DFT results

## Cu₆Ga₂TaTi₃ (Cm)
vdW-DF-C09 results
DOS within ~0.4 eV of E_F: 0.980 states/eV per atom
spin polarization near the Fermi level: 0.72 %
maximum spin magnetic moment on a single atom: 0.591 μ_B

## Ta4PdIr11 (P4/mmm), middle pair
HSE12s results
DOS within ~0.4 eV of E_F: 0.279 states/eV per atom